Simulation summary

At the LAK with a full core hole on r²SCAN geometries level, an O atom (neighbours Zn at 1.93 Å (which has 4 O), Zn at 1.94 Å (4 O), Zn at 1.94 Å (4 O), In at 2.16 Å (6 O)) in a-InGaZnO (In:Ga:Zn = 1:1:4) (melt-quench model no. 2, without defects, 1 eV smearing, energy calibration from the experimental ZnO peak position) (remark: not checked against measurements; a learned potential made the glass) shows a peak cross-section of the O K-edge absorption (1st of 4 peaks) of 0.84 Mb, a peak cross-section of the O K-edge absorption (2nd of 4 peaks) of 0.80 Mb, a peak cross-section of the O K-edge absorption (3rd of 4 peaks) of 0.80 Mb and a peak cross-section of the O K-edge absorption (4th of 4 peaks) of 0.56 Mb. At the LAK with a full core hole on r²SCAN geometries level, an O atom (of a hydroxyl; neighbours Ga at 2.04 Å (which has 5 O), Ga at 2.07 Å (5 O), Zn at 2.13 Å (5 O); H at 0.974 Å; 0.97 Å from the defect) at interstitial H (charge +1; as a hydroxyl; nearest metals Ga at 2.3 Å, Zn at 2.4 Å, Ga at 2.5 Å, Ga at 2.9 Å and In at 3.3 Å) in amorphous In-Ga-Zn oxide (In:Ga:Zn = 2:1:2) (1 eV broadening, energy scale calibrated to ZnO's measured peak) (remark: not checked against measurements; a learned potential made the glass; includes a lasting rearrangement of the glass) shows a peak cross-section of the O K-edge absorption (1st of 3 peaks) of 2.11 Mb, a peak cross-section of the O K-edge absorption (2nd of 3 peaks) of 0.74 Mb and a peak cross-section of the O K-edge absorption (3rd of 3 peaks) of 0.58 Mb. At the LAK with a full core hole on r²SCAN geometries level, an O atom (neighbours Ga at 1.86 Å (which has 4 O), Ga at 1.88 Å (4 O), Ga at 1.89 Å (4 O)) in a-InGaZnO (In:Ga:Zn = 1:3:2) (melt-quench model no. 4, without defects, 1 eV smearing, energy calibration from the experimental ZnO peak position) (remark: not checked against measurements; a learned potential made the glass) shows a peak cross-section of the O K-edge absorption (1st of 2 peaks) of 1.11 Mb and a peak cross-section of the O K-edge absorption (2nd of 2 peaks) of 1.32 Mb. At the r²SCAN with half a core hole level, an O atom (neighbours Zn at 1.98 Å (which has 4 O), In at 2.13 Å (6 O), In at 2.19 Å (6 O), In at 2.23 Å (5 O)) in a-InGaZnO (In:Ga:Zn = 3:1:2) (melt-quench model no. 2, without defects, 1 eV smearing, energy calibration from the experimental ZnO peak position) (remark: not checked against measurements; a learned potential made the glass) shows a peak cross-section of the O K-edge absorption (the only peak) of 1.17 Mb. According to r²SCAN with a full core hole, an O atom (of a hydroxyl; neighbours Ga at 1.89 Å (which has 4 O), Ga at 1.89 Å (4 O); H at 1.005 Å; 1.0 Å from the defect) at interstitial H (charge +1; as a hydroxyl; nearest metals Ga at 2.4 Å, Zn at 2.6 Å, Ga at 2.6 Å, Ga at 3.1 Å and Zn at 3.1 Å) in amorphous InGaZnO4 (1 eV broadening, energy scale calibrated to ZnO's measured peak) (remark: not checked against measurements; a learned potential made the glass) has a peak cross-section of the O K-edge absorption (1st of 2 peaks) of 1.24 Mb and a peak cross-section of the O K-edge absorption (2nd of 2 peaks) of 1.45 Mb. At the LAK with a full core hole on r²SCAN geometries level, an O atom (neighbours In at 2.05 Å (which has 5 O), In at 2.09 Å (5 O), In at 2.18 Å (6 O); 2.54 Å from the defect) at an O vacancy (charge 0; the missing O was bonded to 4 In; nearest metals In at 1.9 Å, In at 2.1 Å, In at 2.2 Å, In at 2.4 Å and Zn at 3.5 Å) in a-InZnO (In:Zn = 1:1) (broadened by 1 eV, energy scale aligned to the experimental peak of ZnO) (remark: not checked against measurements; a learned potential made the glass; it may ionize in a larger cell) shows a peak cross-section of the O K-edge absorption (1st of 2 peaks) of 0.89 Mb and a peak cross-section of the O K-edge absorption (2nd of 2 peaks) of 0.80 Mb. According to r²SCAN with a full core hole, the mean spectrum of 32 random O atoms in a-InGaZnO (In:Ga:Zn = 3:1:1) (defects: none, broadening: 1 eV, energy calibration: ZnO peak (expt.)) (remark: not checked against measurements; a learned potential made the glass) has a peak cross-section of the O K-edge absorption (1st of 2 peaks) of 0.91 Mb and a peak cross-section of the O K-edge absorption (2nd of 2 peaks) of 0.76 Mb. At the r²SCAN with a full core hole level, the mean spectrum of 8 random O atoms in a-InGaZnO (In:Ga:Zn = 4:1:1) (melt-quench model no. 1, without defects, 1 eV smearing, energy calibration from the experimental ZnO peak position) (remark: not checked against measurements; a learned potential made the glass) shows a peak cross-section of the O K-edge absorption (1st of 2 peaks) of 0.91 Mb and a peak cross-section of the O K-edge absorption (2nd of 2 peaks) of 0.73 Mb. According to r²SCAN with half a core hole, an O atom (neighbours Zn at 2.04 Å (which has 5 O), In at 2.08 Å (5 O), In at 2.09 Å (6 O)) in a-InGaZnO (In:Ga:Zn = 10:1:1) (defect-free melt-quenched model 3, after rearrangement to a lower-energy configuration, 1 eV broadening, energies calibrated against the measured peak of ZnO) (remark: not checked against measurements; a learned potential made the glass) has a peak cross-section of the O K-edge absorption (1st of 4 peaks) of 0.69 Mb, a peak cross-section of the O K-edge absorption (2nd of 4 peaks) of 0.92 Mb, a peak cross-section of the O K-edge absorption (3rd of 4 peaks) of 0.89 Mb and a peak cross-section of the O K-edge absorption (4th of 4 peaks) of 0.76 Mb. According to r²SCAN with half a core hole, an O atom (of a hydroxyl; neighbours In at 2.18 Å (which has 5 O), In at 2.20 Å (6 O), In at 2.25 Å (5 O); H at 0.972 Å; 0.97 Å from the defect) at interstitial H (charge +1; as a hydroxyl; nearest metals In at 2.6 Å, In at 2.6 Å, In at 2.7 Å, In at 3.1 Å and In at 3.3 Å) in In2O3 with an amorphous structure (broadened by 1 eV, energy scale aligned to the experimental peak of ZnO) (remark: not checked against measurements; a learned potential made the glass) has a peak cross-section of the O K-edge absorption (1st of 2 peaks) of 1.24 Mb and a peak cross-section of the O K-edge absorption (2nd of 2 peaks) of 0.41 Mb. At the LAK with a full core hole on r²SCAN geometries level, an O atom (neighbours Ga at 1.84 Å (which has 4 O), Ga at 1.84 Å (4 O), In at 2.20 Å (6 O)) in a-InGaZnO (In:Ga:Zn = 4:2:3) (melt-quench model no. 3, without defects, 1 eV smearing, energy calibration from the experimental ZnO peak position) (remark: not checked against measurements; a learned potential made the glass) shows a peak cross-section of the O K-edge absorption (1st of 3 peaks) of 1.22 Mb, a peak cross-section of the O K-edge absorption (2nd of 3 peaks) of 0.94 Mb and a peak cross-section of the O K-edge absorption (3rd of 3 peaks) of 0.34 Mb. At the r²SCAN with a full core hole level, an O atom (neighbours Ga at 1.84 Å (which has 4 O), Zn at 1.94 Å (4 O), In at 2.03 Å (6 O)) in a-InGaZnO (In:Ga:Zn = 2:1:1) (melt-quench model no. 3, without defects, 1 eV smearing, energy calibration from the experimental ZnO peak position) (remark: not checked against measurements; a learned potential made the glass) shows a peak cross-section of the O K-edge absorption (1st of 2 peaks) of 0.86 Mb and a peak cross-section of the O K-edge absorption (2nd of 2 peaks) of 0.99 Mb. At the r²SCAN with a full core hole level, an O atom (of a hydroxyl; neighbours Ga at 2.03 Å (which has 5 O), Ga at 2.05 Å (5 O), Zn at 2.22 Å (5 O); H at 0.981 Å; 0.98 Å from the defect) at interstitial H (charge +1; as a hydroxyl; nearest metals Ga at 2.4 Å, Ga at 2.4 Å, Zn at 2.4 Å, Ga at 2.7 Å and Zn at 2.9 Å) in a-InGaZnO (In:Ga:Zn = 1:2:1) (broadened by 1 eV, energy scale aligned to the experimental peak of ZnO) (remark: not checked against measurements; a learned potential made the glass) shows a peak cross-section of the O K-edge absorption (1st of 3 peaks) of 1.24 Mb, a peak cross-section of the O K-edge absorption (2nd of 3 peaks) of 0.93 Mb and a peak cross-section of the O K-edge absorption (3rd of 3 peaks) of 1.03 Mb. At the r²SCAN with a full core hole level, an O atom (neighbours In at 2.03 Å (which has 5 O), In at 2.10 Å (6 O), In at 2.10 Å (6 O)) in amorphous In-Ga oxide (In:Ga = 3:1) (defect-free, quenched sample 4, 1 eV broadening, energy scale calibrated to ZnO's measured peak) (remark: not checked against measurements; a learned potential made the glass) shows a peak cross-section of the O K-edge absorption (1st of 2 peaks) of 0.81 Mb and a peak cross-section of the O K-edge absorption (2nd of 2 peaks) of 0.96 Mb. At the r²SCAN with half a core hole level, an O atom (neighbours Zn at 1.98 Å (which has 4 O), In at 2.12 Å (5 O), In at 2.17 Å (5 O), In at 2.26 Å (6 O)) in a-InGaZnO (In:Ga:Zn = 5:1:3) (melt-quench model no. 4, without defects, 1 eV smearing, energy calibration from the experimental ZnO peak position) (remark: not checked against measurements; a learned potential made the glass) shows a peak cross-section of the O K-edge absorption (1st of 2 peaks) of 1.15 Mb and a peak cross-section of the O K-edge absorption (2nd of 2 peaks) of 0.87 Mb. According to r²SCAN with half a core hole, an O atom (neighbours Ga at 1.83 Å (which has 4 O), In at 2.05 Å (5 O), In at 2.19 Å (6 O); 2.9 Å from the defect) at an O vacancy (charge 0; the missing O was bonded to 3 In; nearest metals In at 1.7 Å, In at 1.9 Å, In at 2.6 Å, Ga at 3.4 Å and Ga at 3.5 Å) in a-InGaO (In:Ga = 1:1) (broadened by 1 eV, energy scale aligned to the experimental peak of ZnO) (remark: not checked against measurements; a learned potential made the glass) has a peak cross-section of the O K-edge absorption (1st of 4 peaks) of 1.03 Mb, a peak cross-section of the O K-edge absorption (2nd of 4 peaks) of 0.89 Mb, a peak cross-section of the O K-edge absorption (3rd of 4 peaks) of 0.70 Mb and a peak cross-section of the O K-edge absorption (4th of 4 peaks) of 0.51 Mb. At the r²SCAN with half a core hole level, an O atom (neighbours Zn at 1.97 Å (which has 4 O), Zn at 2.01 Å (5 O), Zn at 2.05 Å (5 O), In at 2.10 Å (6 O)) in a-InGaZnO (In:Ga:Zn = 1:3:6) (melt-quench model no. 1, without defects, 1 eV smearing, energy calibration from the experimental ZnO peak position) (remark: not checked against measurements; a learned potential made the glass) shows a peak cross-section of the O K-edge absorption (1st of 3 peaks) of 1.11 Mb, a peak cross-section of the O K-edge absorption (2nd of 3 peaks) of 0.86 Mb and a peak cross-section of the O K-edge absorption (3rd of 3 peaks) of 0.53 Mb. At the LAK with a full core hole on r²SCAN geometries level, an O atom (of a hydroxyl; neighbours Zn at 1.97 Å (which has 4 O), In at 2.13 Å (6 O); H at 0.986 Å; 0.99 Å from the defect) at interstitial H (charge +1; as a hydroxyl; nearest metals Zn at 2.6 Å, In at 2.6 Å, In at 2.8 Å, Zn at 2.8 Å and Ga at 3.0 Å) in a-InGaZnO (In:Ga:Zn = 1:1:2) (broadened by 1 eV, energy scale aligned to the experimental peak of ZnO) (remark: not checked against measurements; a learned potential made the glass) shows a peak cross-section of the O K-edge absorption (1st of 3 peaks) of 0.95 Mb, a peak cross-section of the O K-edge absorption (2nd of 3 peaks) of 1.27 Mb and a peak cross-section of the O K-edge absorption (3rd of 3 peaks) of 0.40 Mb.